{"compound": "SnY12Zn6", "space_group": "Im-3", "method": "r2SCAN", "E_form [eV/atom]": -0.30}
{"compound": "FeHf2Ta", "space_group": "P4/mmm", "method": "r2SCAN", "N(E_F) [per eV per atom]": 0.75}
{"compound": "Ag2Br6CsPu", "space_group": "P-1", "method": "r2SCAN+U", "Pu atomic magnetic moment μ(Pu) [μB]": 4.82}
{"compound": "Bi2MgZrO6", "space_group": "R3", "method": "r2SCAN", "volume per atom [A^3/atom]": 13.7}
{"compound": "Ba2Pt3", "space_group": "Cmce", "method": "r2SCAN", "bare Drude plasma energy [eV]": 2.55, "minimum Drude plasma frequency over polarization directions [eV]": 1.48, "lowest volume plasmon energy E_p [eV]": 10.28, "solar-weighted absorptance of an optically thick sample [%]": 54, "daylight transmittance of a 10 nm film [%]": 32, "hyperbolic bandwidth [eV]": 0.00}
{"compound": "AgBaS3Y", "space_group": "P21/m", "method": "r2SCAN+rVV10", "incompressibility [GPa]": 54}
{"compound": "Cs3F8Re", "space_group": "P63mc", "method": "r2SCAN", "Re quadrupolar coupling magnitude [MHz]": 634, "Re NQR frequency ν_NQR (highest line) [MHz]": 190}
{"compound": "Rb2SrTa2O7", "space_group": "I4/mmm", "method": "r2SCAN", "E_form [eV/atom]": -2.98}
{"compound": "Au2Pd2V", "space_group": "I4/mmm", "method": "r2SCAN", "C11 [GPa]": 259, "C12 [GPa]": 90.3, "C13 [GPa]": 137, "C33 [GPa]": 203, "C44 [GPa]": 47.1, "C66 [GPa]": 21.9}
{"compound": "C40 NbSi2", "space_group": "P6222", "method": "r2SCAN", "ratio of absorption cross-section to particle volume for a small sphere suspended in water at wavelengths of 400 to 700 nm [μm²/μm³]": 7.0, "ratio of absorption cross-section to particle volume for a small sphere suspended in water at wavelengths of 700 to 1350 nm [μm²/μm³]": 3.1}
{"compound": "Mn3FeN4", "space_group": "I-42m", "method": "r2SCAN", "C11 [GPa]": 197, "C12 [GPa]": 137, "C13 [GPa]": 129, "C33 [GPa]": 204, "C44 [GPa]": 67.9, "C66 [GPa]": 73.4}
{"compound": "C7H5ClN2O2", "space_group": "P-1", "method": "r2SCAN+rVV10", "CBM effective mass [mₑ]": 3.30}
{"compound": "CrLi2O14P4V", "space_group": "P1", "method": "r2SCAN+U", "electron occupation of the 2p subshell per oxygen atom": 5.0, "occupied O 2p band centre relative to the VBM [eV]": -4.51}
{"compound": "Bi3Na3PaSe8", "space_group": "R-3m", "method": "r2SCAN+rVV10", "sodium electric field gradient (V_zz) [×10²¹ V/m²]": -0.094, "(V_xx − V_yy)/V_zz at the Na site": 0.77, "Na quadrupolar coupling magnitude [MHz]": 0.237, "Na NQR frequency ν_NQR (highest line) [MHz]": 0.130, "bismuth electric field gradient (V_zz) [×10²¹ V/m²]": 4.87, "(V_xx − V_yy)/V_zz at the Bi site": 0.56}
{"compound": "Ca3N6Nb2Ta", "space_group": "C2/m", "method": "r2SCAN", "Ca 3d PDOS at E_F (states/eV/Ca atom)": 0.17, "Ta 5d PDOS at E_F (states/eV/Ta atom)": 0.55, "Nb 4d PDOS at E_F (states/eV/Nb atom)": 1.22, "N 2p PDOS at E_F (states/eV/N atom)": 0.15}
{"compound": "Ba3PtO6", "space_group": "C2/m", "method": "r2SCAN", "electron occupation of the 5p subshell per barium atom": 5.8, "normalized first moment of the occupied Ba 5p projected density of states about E_F [eV]": -11.36, "electron occupation of the 5d subshell per platinum atom": 7.1, "normalized first moment of the occupied Pt 5d projected density of states about E_F [eV]": -5.18, "electron occupation of the 2p subshell per oxygen atom": 5.1, "normalized first moment of the occupied O 2p projected density of states about E_F [eV]": -2.33}